DFT results

Formula & Symmetry & Case & Theory & Remark & Result & lab value \\
\hline
tetragonal Li$_2$HfTiRh$_2$Pb$_2$ & P$\bar{4}$m2, no. 115 & - & ωB97X & - & median photon energy hν for optical transitions 7.766 eV & - \\
triclinic V$_2$AgO$_6$ & P$\bar{1}$, no. 2 & neutral silver vacancy defect (Va$_{Ag}$), 36 atoms/cell & MS1 & - & cell spin magnetic moment 1 μ_B; highest spin magnetic moment among all atomic sites 0.234 μ_B & - \\
Na2PbCdCl6 & R3 & Ag substituting for Na (site 1 of 2), 1 in 8 & HSE06 hybrid DFT & - & calculated largest eigenvalue gap in the neighborhood of the Fermi level 4.425 eV; calculated occupied-unoccupied gap 4.425 eV & - \\
orthorhombic Co$_3$Ga$_2$Ge$_2$ & Immm, no. 71 & (100) surface plane, 3.9 Å thick film & r2SCAN meta-GGA & - & mean density of states in a window of roughly ±0.2 eV centred on E$_F$ 0.705 states/eV per atom & - \\
monoclinic GeSb$_4$S$_7$ & P2$_1$/m, no. 11 & silver-for-germanium substitution (Ag$_{Ge}$), 1-in-4 replacement & r2SCAN+rVV10 & - & calculated largest eigenvalue gap in the neighborhood of the Fermi level 1.293 eV; calculated occupied-unoccupied gap 0.000 eV & - \\
hexagonal Zr$_6$Ga$_2$P & P$\bar{6}$2m, no. 189 & - & GGA-PBEsol & - & Debye characteristic temperature from elastic data 381.2 K & - \\
orthorhombic Ti$_2$Mn$_3$PdCd$_2$ & Fmmm, no. 69 & - & r2SCAN meta-GGA & doubtful & calculated bandgap energy 0.00 eV & - \\
Ti12ZnSn3 & Im-3m & - & r2SCAN meta-GGA & - & E$_f$ -0.25 eV per atom & - \\
orthorhombic Hf$_5$IrNi$_2$ & Fmmm, no. 69 & neutral hafnium vacancy defect (Vac$_{Hf}$) (15-fold site), 32-atom cell, chemical potentials of the pure elements & PET-OMat-S (machine-learned potential) & - & formation energy 2.44 eV & - \\
Ba5AgZn4 & P4/mmm & (110) surface, 8.5 Å film & GGA-PBEsol & - & mean density of states in a window of roughly ±0.2 eV centred on E$_F$ 0.957 states/eV per atom & - \\
orthorhombic ZrO$_2$ & Pca2$_1$, no. 29 & (110) surface plane, 7.3 Å thick film & DFT-LDA & - & calculated bandgap energy 3.53 eV & bulk ZrO2 (phase not stated): band gap 5.8 eV \\
InGa6P7 & Imm2 & neutral P vacancy (site 1 of 4), 28-atom cell, from the pure elements & HSE06 hybrid DFT & doubtful: it includes the strain energy of another functional's geometry & formation energy 3.86 eV & - \\